First-principles data

Fm-3m TiN(100) covered by P63mc BeO(10-10) was studied in r2SCAN+rVV10 (remark: this method missed its lab check), where its out-of-plane static dielectric constant of the film material (bulk value) equals 6.71 and its optical dielectric constant of the film's bulk crystal along the film normal equals 2.95.

Within r2SCAN+rVV10, I41/amd ZrSiO4(110) on Im-3m Fe(110) (remark: this method missed its lab check) is found to have an out-of-plane static dielectric constant of the film material (bulk value) of 12.5 and an optical dielectric constant of the film's bulk crystal along the film normal of 3.83.